Computed values

With HSE06 on r2SCAN+rVV10 geometries, we obtain for a 5-layer stack of BN in Ab Bc Ca Ac Cb stacking (sites lettered from the bottom, anions in capitals) (remark: not checked against measurements) an Ev(K) vs. top-surface vacuum level of -6.277 eV, a layer-resolved VBM weight (layer 1, numbered bottom to top) of 100 %, a layer-resolved VBM weight (layer 2, numbered bottom to top) of 0.00 %, a layer-resolved VBM weight (layer 3, numbered bottom to top) of 0.00 %, a layer-resolved VBM weight (layer 4, numbered bottom to top) of 0.00 % and a layer-resolved VBM weight (layer 5, numbered bottom to top) of 0.00 %.
Calculations on multilayer WS2 with 5 layers in AbA–BcB–CaC–AbA–BcB registry (sites lettered from the bottom, anions in capitals) with optB86b-vdW (remark: not checked against measurements) yield an E_VBM − E_vac (top side) of -5.419 eV and an E_CBM − E_vac (top side) of -4.348 eV.
With rev-vdW-DF2, we obtain for a 4-layer stack of H-MoTe2 in AbA CaC AcA CaC stacking (sites lettered from the bottom, anions in capitals) (remark: not checked against measurements) an E_VBM − E_vac (top side) of -4.983 eV and an E_CBM − E_vac (top side) of -4.172 eV.
Calculations on monolayer GaS supported on a monolayer of polar α-phase In2Se3 (2×2 on √3×√3 cells, rotated by 30°, the polar layer strained to fit, the polar layer's dipole towards GaS, which lies on its fourfold side) with optB86b-vdW (remark: not checked against measurements) yield an E_VBM − E_vac (top side) of -5.387 eV and an E_CBM − E_vac (top side) of -4.666 eV.